formula & symmetry & system & functional & remark & result \\
\hline
Tb2O3 & P-3m1 & - & HSE06 & - & net magnetic moment μ 2.40 μ_B/atom \\
monoclinic Sr2Ni2Sn2N & C2/m, No. 12 & - & r2SCAN & - & length of lattice vector a 11.61 Å; b 4.164 Å; c 7.539 Å; D_calc 5.969 g/cc; mean nearest-neighbour (NN) spacing 2.259 Å; β angle of the conventional unit cell 123.8 ° \\
monoclinic Sr2SiF8 & C2/m, No. 12 & - & r2SCAN & - & cell volume per atom 14.1 A^3/atom \\
rhombohedral YRhAl4Ge2 & R-3m, No. 166 & neutral V_Ge center, 32-site supercell, all Δμ = 0 relative to the elemental phases & r2SCAN & - & defect formation enthalpy ΔHf 2.35 eV \\
Pb3TeO4I2 & C2 & neutral Pb vacancy (site 3 of 3), 30-atom cell & r2SCAN-L & - & calculated width of the largest electronic gap close to EF 2.232 eV; calculated energy separation between the highest filled and lowest empty states 0.000 eV \\
tetragonal LiNi2P2 & I4/mmm, No. 139 & neutral V_P center, 25-site supercell, all Δμ = 0 relative to the elemental phases & MACE-MPA-0 (machine-learned potential) & - & defect formation enthalpy ΔHf 1.99 eV \\
monoclinic Bi2Sb2SeTe5 & C2/m, No. 12 & neutral F_i center, 30-site supercell, all Δμ = 0 relative to the elemental phases & optB88-vdW & doubtful: it includes the strain energy of another functional's geometry & defect formation enthalpy ΔHf -2.12 eV \\
PdZnIn4 & P4/mmm & (101) surface, 11.1 Å film & PBEsol & - & calculated band gap 0.00 eV \\